DFT results

We ran rev-vdW-DF2 on rhombohedral BiTe$_4$ in R-3m and found that its crystal density is 7.20 g/cc, its E$_{hull}$ (compound itself excluded from the hull) is 67 meV/atom and its Fermi-level density of states is 0.61 per eV per atom.
When orthorhombic AuIr$_3$O$_8$ in Cmmm is calculated with DFT-r2SCAN, the crystal density is 11.34 g/cc, the E$_{hull}$ (compound itself excluded from the hull) is 80 meV/atom, the energy of cohesion is 4.62 eV/atom and the Fermi-level density of states is 0.47 per eV per atom.
When rhombohedral TlGaF$_6$ in R-3 is calculated with DFT-r2SCAN, the crystal density is 6.05 g/cc, the E$_{hull}$ (compound itself excluded from the hull) is 14 meV/atom and the energy of cohesion is 3.71 eV/atom.
We ran r2SCAN+rVV10 on monoclinic ScAsSe$_2$S in P2$_1$/m and found that its crystal density is 4.36 g/cc, its E$_{hull}$ (compound itself excluded from the hull) is 30 meV/atom and its energy of cohesion is 4.25 eV/atom.
When monoclinic RuPS in P2$_1$/c is calculated with r2SCAN+rVV10, the crystal density is 6.01 g/cc, the E$_{hull}$ (compound itself excluded from the hull) is -74 meV/atom and the energy of cohesion is 5.23 eV/atom. In the lab, it shows a density of 6.04 g/cm³ (arsenopyrite type, 298 K, X-ray density).
We ran r2SCAN+rVV10 on monoclinic SbTe$_2$ in C2/m and found that its crystal density is 6.12 g/cc, its E$_{hull}$ (compound itself excluded from the hull) is 26 meV/atom and its energy of cohesion is 2.68 eV/atom.
When Cu2SnBi6 in R-3m is calculated with r2SCAN+rVV10, the crystal density is 9.23 g/cc, the E$_{hull}$ (compound itself excluded from the hull) is 103 meV/atom, the energy of cohesion is 2.90 eV/atom and the Fermi-level density of states is 0.412 per eV per atom.
When triclinic CuCd$_3$AlTe$_5$ in P1 is calculated with r2SCAN+rVV10, the crystal density is 5.65 g/cc, the E$_{hull}$ (compound itself excluded from the hull) is 8 meV/atom and the energy of cohesion is 2.90 eV/atom.